DFT results

Within PBEsol, an atomically thin sheet of Bi6TeS5Se3 is found to have a VBM depth below vacuum of 5.97 eV.
Within LDA, the (11-20) surface of GaBP2 in R3m (3.5 Å film) is found to have a VBM depth below vacuum of 5.84 eV.
An atomically thin sheet of monoclinic ordered Hf0.5Zr0.5S2 in C2/m (3-layer slab) was studied in rev-vdW-DF2, where its VBM depth below vacuum equals 6.56 eV.
Within PBE+D3(BJ), a sheet of Ga2TeSe in P-3m1 (1 layer) (remark: doubtful) is found to have a VBM depth below vacuum of 5.41 eV.
An atomically thin sheet of trigonal PtSeTe in P3m1 (layer number N = 1) was studied in optB88-vdW (remark: doubtful), where its VBM depth below vacuum equals 5.78 eV.
Within PBE, a sheet of InGaTe2 (remark: doubtful) is found to have a VBM depth below vacuum of 5.25 eV.
Within r2SCAN, the monoclinic AgAlSSe (010) surface in Cc (12.2-Å-thick slab) is found to have a VBM depth below vacuum of 6.02 eV.
A sheet of ZrTiN2Cl2 in Pmm2 (1 layer) was studied in PBE (remark: doubtful), where its VBM depth below vacuum equals 6.38 eV.
The (100) surface of GeSiO4 in Pmn21 (8.3 Å film) was studied in PBE+D3(BJ), where its VBM depth below vacuum equals 6.87 eV.
An atomically thin sheet of In3AlGa2Se6 was studied in r2SCAN (remark: doubtful), where its VBM depth below vacuum equals 6.38 eV.
Within revPBE+D3(BJ), the (110) surface of chalcopyrite MgSiAs2 in I-42d (4.2 Å film) is found to have a VBM depth below vacuum of 5.19 eV.
the cristobalite-like germanium diselenide (110) surface in I-42d (10.2-Å-thick slab) was studied in r2SCAN, where its VBM depth below vacuum equals 6.33 eV.